Simulation summary

K2Ca6Si4O15 (space group No. 13), Er atom occupying a Ca lattice site, site 4g at 0.49 0.23 0.42, in the growth that favours it most / r2SCAN with HSE06 band edges / formation energy for EF in the middle of the band gap: -0.18 eV